First-principles data

We ran r2SCAN on NaS$_{7}$SiY$_{3}$ in P6$_{3}$, #173 and found that its maximum thickness-shear-mode (TSM) coupling coefficient k² is 24.5 %, its maximum e$_{31}$,f of a clamped film is 1.71 C/m² and its highest piezoelectric harvester figure of merit is 13.4 GPa.